{"formula": "Zr₃FeRh₂ intermetallic", "sg": "No. 123", "xc": "WC", "DOS within ~0.2 eV of EF [states/eV per atom]": 0.882, "spin polarization near EF [%]": 10.55, "maximum site-projected spin moment [μB]": 1.029}
{"formula": "HgCd₄Se₂Te₃", "sg": "No. 160", "xc": "DFT-r2SCAN", "ρ_calc [g/cm^3]": 6.052, "average distance from each atom to its closest neighbor [Å]": 2.746, "lattice parameter along the a axis [Å]": 4.524, "cell parameter along the c axis [Å]": 55.30, "avg. NN distance at the Cd site (4 neighbors) [Å]": 2.770}